DFT results

## amorphous oxide of Ga and Zn in the atomic ratio 2:1, O atom (bonded to 3 Ga and 1 Zn; 2.95 Å from the defect) at interstitial H (charge -1; as H on metal; nearest metals Ga at 1.5 Å, Zn at 2.4 Å, Ga at 2.5 Å, Ga at 2.9 Å and Ga at 3.3 Å)
LAK on r²SCAN geometries results
remark: such values missed their lab check; a learned potential made the glass; usually not the lowest form at this charge
quadrupole coupling C_Q of ¹⁷O: -2.64 MHz

## amorphous oxide of Ga and Zn in the atomic ratio 5:1, O atom (bonded to 2 Ga and 1 Zn; 3.94 Å from the defect) at interstitial H (charge -1; as a hydroxyl; nearest metals Ga at 2.4 Å, Ga at 2.6 Å, Ga at 2.7 Å, Zn at 3.0 Å and Ga at 3.2 Å)
HSE06 on r²SCAN geometries results
remark: such values missed their lab check; a learned potential made the glass; metals trap two of the electrons
quadrupole coupling C_Q of ¹⁷O: 4.65 MHz

## amorphous oxide of Ga and Zn in the atomic ratio 1:1, O atom (bonded to 3 Ga at 1.86 to 1.90 Å), quenched sample no. 6, free of defects
LAK on r²SCAN geometries results
remark: such values missed their lab check; a learned potential made the glass
quadrupole coupling C_Q of ¹⁷O: 5.43 MHz

## amorphous oxide of In and Ga in the atomic ratio 2:1, O atom (bonded to 3 In at 2.07 to 2.12 Å), quenched sample no. 7, free of defects
LAK on r²SCAN geometries results
remark: such values missed their lab check; a learned potential made the glass; the sign means little, as η is near 1
quadrupole coupling C_Q of ¹⁷O: -3.39 MHz

## amorphous oxide with a metal composition of In:Ga:Zn = 3:2:1, O atom (bonded to 2 In and 1 Ga at 1.87 to 2.37 Å), quenched sample no. 6, free of defects
LAK on r²SCAN geometries results
remark: such values missed their lab check; a learned potential made the glass
quadrupole coupling C_Q of ¹⁷O: 3.83 MHz

## amorphous In-Ga-Zn oxide (In:Ga:Zn = 1:3:6), O atom (bonded to 1 In and 3 Zn at 1.94 to 2.29 Å), defect-free, quenched sample 7
r²SCAN with semicore states results
remark: such values missed their lab check; a learned potential made the glass
quadrupole coupling C_Q of ¹⁷O: 2.86 MHz

## amorphous oxide with a metal composition of In:Ga:Zn = 2:1:1, O atom (bonded to 1 In, 1 Ga and 2 Zn; 3.56 Å from the defect) at an O vacancy holding one H (charge -1; as H on metal; the missing O was bonded to 1 In and 2 Ga; nearest metals Ga at 1.9 Å, Ga at 2.0 Å, In at 2.3 Å, In at 3.0 Å and Zn at 3.5 Å)
HSE06 on r²SCAN geometries results
remark: such values missed their lab check; a learned potential made the glass; it may ionize in a larger cell; metals trap two of the electrons, and in HSE06 such forms are almost never as stable as charge +1
quadrupole coupling C_Q of ¹⁷O: 2.79 MHz

## amorphous oxide of In and Ga in the atomic ratio 1:5, O atom (bonded to 1 In and 2 Ga at 1.88 to 2.01 Å), quenched sample no. 7, free of defects
r²SCAN with semicore states results
remark: such values missed their lab check; a learned potential made the glass
quadrupole coupling C_Q of ¹⁷O: 5.08 MHz

## amorphous oxide with a metal composition of In:Ga:Zn = 2:1:2, O atom (bonded to 2 In and 1 Ga at 1.85 to 2.07 Å), quenched sample no. 6, free of defects
r²SCAN with semicore states results
remark: such values missed their lab check; a learned potential made the glass
quadrupole coupling C_Q of ¹⁷O: 4.78 MHz

## amorphous oxide of In and Zn in the atomic ratio 5:1, O atom (bonded to 4 In; 2.79 Å from the defect) at an O vacancy holding two H (charge 0; as two H on metals; the missing O was bonded to 2 In and 1 Zn; nearest metals Zn at 1.9 Å, In at 2.2 Å, In at 2.4 Å, Zn at 3.2 Å and In at 3.4 Å)
HSE06 on r²SCAN geometries results
remark: such values missed their lab check; a learned potential made the glass; the structure isn't a minimum in HSE06
quadrupole coupling C_Q of ¹⁷O: 2.34 MHz

## amorphous In-Zn oxide (In:Zn = 1:1), O atom (bonded to 1 In and 2 Zn; 3.98 Å from the defect) at an O vacancy (charge +2; the missing O was bonded to 1 In and 2 Zn; nearest metals Zn at 2.0 Å, In at 2.1 Å, Zn at 2.4 Å, Zn at 3.4 Å and Zn at 3.4 Å)
LAK on r²SCAN geometries results
remark: such values missed their lab check; a learned potential made the glass; includes a lasting rearrangement of the glass
quadrupole coupling C_Q of ¹⁷O: 5.04 MHz

## amorphous In-Ga-Zn oxide (In:Ga:Zn = 2:3:1), O atom (bonded to 1 In, 1 Ga and 1 Zn; 3.67 Å from the defect) at an O vacancy (charge +2; the missing O was bonded to 1 In and 2 Ga; nearest metals In at 1.9 Å, Ga at 2.5 Å, Ga at 2.6 Å, Ga at 3.0 Å and Ga at 3.3 Å)
r2SCAN results
remark: such values missed their lab check; a learned potential made the glass
quadrupole coupling C_Q of ¹⁷O: 4.96 MHz
field-gradient asymmetry η: 0.32

## amorphous oxide with a metal composition of In:Ga:Zn = 3:1:1, O atom (bonded to 1 In and 2 Ga; 3.45 Å from the defect) at an O vacancy (charge +2; the missing O was bonded to 2 In, 1 Ga and 1 Zn; nearest metals Zn at 2.3 Å, In at 2.5 Å, In at 2.7 Å, Ga at 2.9 Å and In at 3.1 Å)
HSE06 on r²SCAN geometries results
remark: such values missed their lab check; a learned potential made the glass
quadrupole coupling C_Q of ¹⁷O: 5.73 MHz

## amorphous oxide of In and Ga in the atomic ratio 1:2, O atom (bonded to 2 In and 1 Ga; 1.82 Å from the defect) at interstitial H (charge -1; as a hydroxyl; nearest metals Ga at 2.4 Å, Ga at 2.4 Å, Ga at 2.5 Å, In at 2.6 Å and Ga at 3.1 Å)
LAK on r²SCAN geometries results
remark: such values missed their lab check; a learned potential made the glass; metals trap two of the electrons, and in HSE06 such forms are almost never as stable as charge +1; includes a lasting rearrangement of the glass
quadrupole coupling C_Q of ¹⁷O: 3.91 MHz

## amorphous In-Ga-Zn oxide (In:Ga:Zn = 5:1:3), O atom (bonded to 3 In and 1 Zn; 3.27 Å from the defect) at an O vacancy holding one H (charge -1; as H on metal; the missing O was bonded to 4 In; nearest metals In at 1.7 Å, In at 1.8 Å, In at 2.2 Å, In at 2.4 Å and Zn at 3.2 Å)
LAK on r²SCAN geometries results
remark: such values missed their lab check; a learned potential made the glass; it may ionize in a larger cell; metals trap two of the electrons, and in HSE06 such forms are almost never as stable as charge +1
quadrupole coupling C_Q of ¹⁷O: 1.67 MHz

## amorphous oxide of In and Ga in the atomic ratio 1:1, O atom (bonded to 2 In and 1 Ga; 2.84 Å from the defect) at an O vacancy (charge +2; the missing O was bonded to 2 In and 1 Ga; nearest metals In at 1.9 Å, In at 2.3 Å, Ga at 2.6 Å, Ga at 3.1 Å and In at 3.2 Å)
HSE06 on r²SCAN geometries results
remark: such values missed their lab check; a learned potential made the glass
quadrupole coupling C_Q of ¹⁷O: 4.45 MHz